Simulation summary

Task: estimate the mBEEF result for orthorhombic Ca₃Mg₂In₂ in Immm (remark: doubtful: it includes the strain energy of another functional's geometry).
Answer: ΔEf -0.33 eV/atom

Q: What does r²SCAN+D3(BJ)-ATM give for the monoclinic BeP₂(001) surface in P2₁/c (10.3 Å film)?
A: The electron affinity (EA) is 4.97 eV.

Q: What does r2SCAN give for a neutral Al-on-Ti antisite in TiAl7 in Fm-3m (32-atom cell)?
A: The N(E) within ~0.4 eV of EF is 0.516 states/eV per atom.

Q: What does HSE06 give for the orthorhombic Mg₂Cd₂HgTe₅(100) surface in Imm2 (6.9 Å film)?
A: The E_vac − E_VBM is 5.86 eV.